Computed values

C15H14N4O (#2) by r²SCAN+rVV10 → nearest-neighbour H–N distance 1.01 angstrom, nearest-neighbour C–H distance 1.08 angstrom, nearest-neighbour C–N distance 1.16 angstrom, nearest-neighbour C–O distance 1.36 angstrom, shortest C–C distance 1.38 angstrom
SrLaGaO4 (I4mm) by r2SCAN meta-GGA → electron effective mass in the ab plane 0.62 mₑ, electron effective mass along the c axis 1.0 mₑ
Sc4Ir5Ga (#123) by r2SCAN meta-GGA → elastic stiffness constant C11 259 GPa, elastic stiffness constant C12 177 GPa, elastic stiffness constant C13 135 GPa, elastic stiffness constant C33 308 GPa, elastic stiffness constant C44 89.9 GPa, elastic stiffness constant C66 100 GPa
AgAuS4 (#13) by r²SCAN + SOC → spin splitting ΔEVB 0.00 meV, valence-band linear Rashba/Dresselhaus spin-splitting coefficient 0.00 eV Å, spin splitting ΔCB 0.00 meV, conduction-band spin-splitting coefficient α 0.00 eV Å
Ca2Sn2Bi (#127) by r²SCAN+rVV10 → volume 30 Å^3/atom
Sr3FeSbO7 (I4mm) by r²SCAN+U → per-atom electron population of the occupied O(2p) states 5.2, O 2p-band center vs. VBM (occupied states) -3.02 eV
ScHfIn2 (#123) by r2SCAN meta-GGA → per-atom electron population of the occupied Sc(3d) states 1.9, centroid of the occupied Sc 3d PDOS (EF = 0) -1.41 eV, per-atom electron population of the occupied Hf(5d) states 3.1, centroid of the occupied Hf 5d PDOS (EF = 0) -1.79 eV, per-atom electron population of the occupied In(5s) states 1.1, centroid of the occupied In 5s PDOS (EF = 0) -6.14 eV
V12IrAl3 (#47), 193Ir Mössbauer spectrum by r2SCAN meta-GGA → δ(Ir) relative to metallic Ir 2.55 mm/s